DFT results

* Li2ScTa (Pmm2), uniaxial strain ε = +0.75% along [100]: r2SCAN (remark: doubtful: the average over energy may be far from the value at the Fermi level itself, and can even change the other way) density of states within about 0.2 eV of the Fermi level 0.690 states/eV per atom
* ZrTi2Nb2N5 (R3m), +4.5% [0001]/[1-100] shear strain: PBE density of states within about 0.2 eV of the Fermi level 0.406 states/eV per atom, energy relative to the unstrained cell 13.48 meV/atom, shear stress 9.113 GPa
* WMoN2 (P-3m1), biaxially strained by +2% in the (0001) plane: LDA density of states within about 0.2 eV of the Fermi level 0.454 states/eV per atom, mean Fermi velocity 6.998 10⁵ m/s
* ZrAgZnC2 (I-4m2): revPBE density of states within about 0.2 eV of the Fermi level 0.438 states/eV per atom
* Co6PdGaN2 (P4/mmm), +4.5% [110]/[001] shear strain: PBE density of states within about 0.2 eV of the Fermi level 1.062 states/eV per atom, spin polarisation near the Fermi level -56.90 %, largest spin moment on one atom 1.415 μB
* Heusler VFe2Al: PBE (remark: doubtful) density of states within about 0.2 eV of the Fermi level 0.087 states/eV per atom
* Cr6CoCu (P-6m2), in the unit cell of V6CoCu: PBE density of states within about 0.2 eV of the Fermi level 1.366 states/eV per atom, spin polarisation near the Fermi level -12.58 %, largest spin moment on one atom 1.201 μB
* Ga2Se2Te, free-standing 2D crystal: PBE density of states within about 0.2 eV of the Fermi level 0.279 states/eV per atom
* Bi2FeAlO6 (C2/m): rSCAN (remark: doubtful: the result may owe much to the strain of another method's geometry) density of states within about 0.2 eV of the Fermi level 0.129 states/eV per atom, spin polarisation near the Fermi level -48.65 %, largest spin moment on one atom 3.897 μB
* MoSn2S2Se4 (P-3m1): LDA density of states within about 0.2 eV of the Fermi level 0.236 states/eV per atom
* HfTiW2Mo2 (Imm2), biaxially strained by +1% in the (001) plane: WC density of states within about 0.2 eV of the Fermi level 0.498 states/eV per atom, energy relative to the unstrained cell 3.065 meV/atom, mean in-plane stress, positive in tension 2.773 GPa
* Cd4GeS3Te2 (I4mm): LDA density of states within about 0.2 eV of the Fermi level 0.135 states/eV per atom